Calculated properties

SiH4* dissociation into SiH3* + H* on the Rh(111) surface at an acac coverage of 1.9 nm⁻², 1.57 nm² cell, acac: acetylacetonate by harmonic transition-state theory on RPBE//rev-vdW-DF2 (remark: an adsorbed state may be short-lived; the saddle is mainly another motion than the bond's breaking) => common logarithm of the rate constant of the back reaction in s⁻¹ per site, at 300 °C and unit coverages -3.9
SiH3SiH2(ads) → SiH3(ads) + SiH2(ads) on W(110) by harmonic transition-state theory on r²SCAN+rVV10//rev-vdW-DF2 (remark: the same calculation in rev-vdW-DF2 missed its lab check on barriers; the path may rise further; the barrier may be far too high, as the path may not begin at the reactant's lowest pose; only an estimate, as no saddle converged; further bonds break past the saddle) => common logarithm of the rate constant of the back reaction in s⁻¹ per site, at 300 °C and unit coverages -9.5
dissociation of CO2* into CO* and O* on the Si-terminated (112) surface of tetragonal MoSi2 precovered with 12.1 O atoms/nm², surface cell area 1.24 nm² by harmonic transition-state theory on RPBE//rev-vdW-DF2 (remark: the surface itself rearranges; the layer rearranges into a higher form than its reference, and a lower one may exist; the layer has a lower arrangement that the search missed; the barrier may be too high, as the path starts above the reactants' lowest state; may include a further rebuilding of the surface) => common logarithm of the rate constant of the back reaction in s⁻¹ per site, at 300 °C and unit coverages 3.7
the reaction CCHC* → CHC* + C* on Si/Ti-terminated C54-TiSi2(131) (axes a < b < c) by harmonic transition-state theory on r²SCAN+rVV10//rev-vdW-DF2 (remark: the same calculation in rev-vdW-DF2 missed its lab check on barriers; the surface itself rearranges; the barrier may be too low, as DFT didn't follow the whole path) => common logarithm of the rate constant of the back reaction in s⁻¹ per site, at 300 °C and unit coverages 4.4
TiF4* + AlCl2* ⟶ AlCl2F* + TiF3* step at the Al-terminated γ-TiAl (110) slab by harmonic transition-state theory on RPBE//rev-vdW-DF2 (remark: may include the slab's own magnetism) => common logarithm of the rate constant of the back reaction in s⁻¹ per site, at 300 °C and unit coverages 11.2
conversion of adsorbed MoF6 and adsorbed hydrogen into adsorbed MoF5 and adsorbed HF on Mo(321) by harmonic transition-state theory on optB88-vdW//rev-vdW-DF2 (remark: the same calculation in rev-vdW-DF2 missed its lab check on barriers; only an estimate, as no saddle converged; a reactant or product has no intact minimum) => common logarithm of the rate constant of the back reaction in s⁻¹ per site, at 300 °C and unit coverages 3.1
the reaction SiI4* → SiI3* + I* on Si-terminated NiSi2(111) by harmonic transition-state theory on r²SCAN+rVV10//rev-vdW-DF2 (remark: the same calculation in rev-vdW-DF2 missed its lab check on barriers) => common logarithm of the rate constant of the back reaction in s⁻¹ per site, at 300 °C and unit coverages -0.8, log10 of the reactive sticking probability at 300 °C 0.0
reaction Co(Cp)* → Co* + (Cp)* on Al/Co-terminated CoAl(110) by harmonic transition-state theory on optB88-vdW//rev-vdW-DF2 (remark: the same calculation in rev-vdW-DF2 missed its lab check on barriers; the program warned about an electronic state; a much lower path may exist; DFT didn't follow the whole path) => common logarithm of the rate constant of the back reaction in s⁻¹ per site, at 300 °C and unit coverages 8.6
SiI2OC(CH3)(CHC(CH3)(O))* → acac* + SiI2* on Ni/Si-terminated NiSi(111), acac: acetylacetonate by harmonic transition-state theory on RPBE//rev-vdW-DF2 (remark: the surface itself rearranges; a bond is so stretched that an adsorbate may be little more than its pieces) => common logarithm of the rate constant of the back reaction in s⁻¹ per site, at 300 °C and unit coverages 3.6
CH3CH(CH2)CH3 transfer from adsorbed CpAl(CH3CH(CH2)CH3)2 to the Al/Ni-terminated NiAl(110) surface to leave adsorbed CpAl(CH3CH(CH2)CH3) by harmonic transition-state theory on RPBE//rev-vdW-DF2 (remark: the saddle has no imaginary mode on a rigid slab) => common logarithm of the rate constant of the back reaction in s⁻¹ per site, at 300 °C and unit coverages 6.6, log10 of the reactive sticking probability at 300 °C -16.4
surface reaction AlH3Cl* + ScCl2* ⟶ AlH2Cl* + ScHCl2* on the Al/Sc-terminated Al3Sc(111) slab by harmonic transition-state theory on optB88-vdW//rev-vdW-DF2 (remark: the same calculation in rev-vdW-DF2 missed its lab check on barriers; the barrier may be too low, as DFT didn't follow the whole path) => common logarithm of the rate constant of the back reaction in s⁻¹ per site, at 300 °C and unit coverages 10.7
the reaction Al(CH3)2Cl* + RuCl4* → Al(CH3)2Cl2* + RuCl3* on Al-terminated RuAl(100) by harmonic transition-state theory on r²SCAN+rVV10//rev-vdW-DF2 (remark: the same calculation in rev-vdW-DF2 missed its lab check on barriers; a bond is so stretched that an adsorbate may be little more than its pieces; close to its periodic image, so may depend on the cell's size; further bonds break past the saddle) => common logarithm of the rate constant of the back reaction in s⁻¹ per site, at 300 °C and unit coverages 6.1
surface reaction Si2H6* + Br* → SiH3SiH2* + HBr* on the Si-terminated TaSi2(10-12) surface by harmonic transition-state theory on rev-vdW-DF2 (remark: this method missed its lab check on barriers) => common logarithm of the rate constant of the back reaction in s⁻¹ per site, at 300 °C and unit coverages 10.1
the reaction SiH3SiH2SiH2* → SiH3SiH2* + SiH2* on Si-terminated TiSi(210) (axes b < c < a) by harmonic transition-state theory on rev-vdW-DF2 (remark: this method missed its lab check on barriers) => common logarithm of the rate constant of the back reaction in s⁻¹ per site, at 300 °C and unit coverages 5.5
Al* + Ta(CH3)3Cl2* → AlCl* + Ta(CH3)3Cl* on Al-terminated Al3Ta(110) by harmonic transition-state theory on r²SCAN+rVV10//rev-vdW-DF2 (remark: the same calculation in rev-vdW-DF2 missed its lab check on barriers; the path may rise further; only an estimate, as no saddle converged) => common logarithm of the rate constant of the back reaction in s⁻¹ per site, at 300 °C and unit coverages -2.1
the reaction C2H2* → 2 CH* on Ir(111) precovered with 16.5 Si per nm², 1.03 nm² cell by harmonic transition-state theory on r²SCAN+rVV10//rev-vdW-DF2 (remark: the same calculation in rev-vdW-DF2 missed its lab check on clean surfaces' barriers; the surface itself rearranges; the layer rearranges into a lower form than its reference; the layer has a lower arrangement that the search missed; the layer is metastable) => common logarithm of the rate constant of the back reaction in s⁻¹ per site, at 300 °C and unit coverages -15.1
the reaction Me-amd* + H2O2* → HMe-amd* + OOH* on Cu(111), HMe-amd: N,N'-dimethylacetamidine, Me-amd: N,N'-dimethylacetamidinate by harmonic transition-state theory on r²SCAN+rVV10//rev-vdW-DF2 (remark: the same calculation in rev-vdW-DF2 missed its lab check on barriers) => common logarithm of the rate constant of the back reaction in s⁻¹ per site, at 300 °C and unit coverages 12.0
the reaction RuH(PF2)2(PF3)2* → RuH(PF2)(PF3)2* + PF2* on Ru(0001) by harmonic transition-state theory on optB88-vdW//rev-vdW-DF2 (remark: the same calculation in rev-vdW-DF2 missed its lab check on barriers; the saddle has no imaginary mode on a rigid slab; the path may not begin at the reactant's pose) => common logarithm of the rate constant of the back reaction in s⁻¹ per site, at 300 °C and unit coverages 9.7
CH3OH* → CH2OH* + H* on the Mo/N-terminated β-Mo2N(001) surface by harmonic transition-state theory on r²SCAN+rVV10//rev-vdW-DF2 (remark: the same calculation in rev-vdW-DF2 missed its lab check on barriers; the program warned about an electronic state) => common logarithm of the rate constant of the back reaction in s⁻¹ per site, at 300 °C and unit coverages 3.3
Al(C2H5)3* + CuCl* -> Al(C2H5)3Cl* + Cu* on Al-terminated θ-CuAl2 (001) by harmonic transition-state theory on r²SCAN+rVV10//rev-vdW-DF2 (remark: the same calculation in rev-vdW-DF2 missed its lab check on barriers; the surface itself rearranges; further bonds break past the saddle) => common logarithm of the rate constant of the back reaction in s⁻¹ per site, at 300 °C and unit coverages 6.6
dissociation of adsorbed MoF5 into MoF4* and F* on Si-terminated Mo3Si(110) by harmonic transition-state theory on optB88-vdW//rev-vdW-DF2 (remark: the same calculation in rev-vdW-DF2 missed its lab check on barriers; a bond is so stretched that an adsorbate may be little more than its pieces; further bonds break past the saddle) => common logarithm of the rate constant of the back reaction in s⁻¹ per site, at 300 °C and unit coverages 3.8
Pt(CH3)(CO)(ads) → Pt(CH3)(ads) + CO(ads) on PtSi(011) with Si termination, axes b < a < c by harmonic transition-state theory on RPBE//rev-vdW-DF2 => common logarithm of the rate constant of the back reaction in s⁻¹ per site, at 300 °C and unit coverages 7.8
the reaction AlFI3* → AlI3* + F* on Al/Ir-terminated IrAl(110) by harmonic transition-state theory on RPBE//rev-vdW-DF2 (remark: the barrier may be far too high, as the path may not begin at the reactant's lowest pose; only an estimate, as no saddle converged) => common logarithm of the rate constant of the back reaction in s⁻¹ per site, at 300 °C and unit coverages 2.2
Si3H8(ads) → SiH3SiHSiH3(ads) + H(ads) on CoSi2(110) with mixed Co/Si termination by harmonic transition-state theory on rev-vdW-DF2 (remark: this method missed its lab check on barriers; an adsorbate has partly split; a lower path, on which other bonds change too, may exist; it probably has a faster way to split; only an estimate, as no saddle converged; a reactant or product has no intact minimum) => common logarithm of the rate constant of the back reaction in s⁻¹ per site, at 300 °C and unit coverages -5.6